| compound | space group | functional | result |
|---|---|---|---|
| La-Ga-Sn compound LaGaSn | P3m1 | r²SCAN | abs. cross section per particle volume (small sphere in water, 400–700 nm) 11 μm²/μm³; abs. cross section per particle volume (small sphere in water, 700–1350 nm) 4.8 μm²/μm³ |
| YMgAuGa | F-43m | r²SCAN | Y 4d electron count per atom (filled states) 2.5; occupied Y 4d band center relative to the Fermi level -2.72 eV; Au 5d electron count per atom (filled states) 9.6; occupied Au 5d band center relative to the Fermi level -5.05 eV; Ga 4s electron count per atom (filled states) 1.4; occupied Ga 4s band center relative to the Fermi level -6.43 eV |